gallium oxide (Ga2O3) (R-3c), corundum structure, (0001)[2-1-10] shear, all other stress components relaxed by r2SCAN -> shortest Ga–O bond length at peak stress among bonds present in the unstrained crystal 1.87 Å, longest Ga-O distance at maximum stress among pairs that are neighbours in the undeformed lattice 2.36 Å